First-principles data

* CrCaBa2O6 in Fm-3m: r2SCAN E(VB) − E(VB−1) 0.00 eV
* Pb3Po2Br2 in C2/m: r²SCAN+rVV10 E(VB) − E(VB−1) 0.68 eV
* CsAcSnS4 in P21/m: r²SCAN+rVV10 E(VB) − E(VB−1) 0.22 eV
* C6H8Li2O10S2 in P-1: r²SCAN+rVV10 E(VB) − E(VB−1) 0.02 eV
* PaBiNa2O6 in R3: r2SCAN E(VB) − E(VB−1) 0.23 eV
* W3Mg2Cs2O12 in P213: r2SCAN E(VB) − E(VB−1) 0.00 eV
* Sc(NH3)Cl3 in P-1: r²SCAN+rVV10 E(VB) − E(VB−1) 0.02 eV
* La3NSe3 in Pnma: r²SCAN+rVV10 E(VB) − E(VB−1) 0.05 eV
* C18H10Cl2N2O4 in P21/c: r²SCAN+rVV10 E(VB) − E(VB−1) 0.00 eV
* TlNaKF5 in C2/c: r2SCAN E(VB) − E(VB−1) 0.00 eV
* C10H12AgN3O6 in P-1: r²SCAN+rVV10 E(VB) − E(VB−1) 0.39 eV
* C4H4KN3O5 in P21/c: r²SCAN+rVV10 E(VB) − E(VB−1) 0.00 eV
* Ba2SiSe2S2 in P21/m: r²SCAN+rVV10 E(VB) − E(VB−1) 0.16 eV
* C11H18O3 in P21: r²SCAN+rVV10 E(VB) − E(VB−1) 0.00 eV
* PdNd4O7 in P-1: r2SCAN E(VB) − E(VB−1) 0.01 eV
* Hf3CaRb2O8 in R3m: r2SCAN E(VB) − E(VB−1) 0.00 eV
* HgC3NH4Br2 in P-1: r²SCAN+rVV10 E(VB) − E(VB−1) 0.11 eV
* CsSiH5 in Imma: r2SCAN E(VB) − E(VB−1) 0.24 eV
* Sb2SeSI2 in Pm: r²SCAN+rVV10 E(VB) − E(VB−1) 0.36 eV
* Cu2Mg2Ca3P4 in P-3m1: r2SCAN E(VB) − E(VB−1) 0.00 eV
* SnCuNaS3 in P21/m: r2SCAN E(VB) − E(VB−1) 0.44 eV
* Ge2SiS6 in Ibam: r2SCAN E(VB) − E(VB−1) 0.25 eV
* K2OHBr in P21/m: r2SCAN E(VB) − E(VB−1) 0.00 eV
* Cu2CaO4 in Pbcm: r2SCAN E(VB) − E(VB−1) 0.00 eV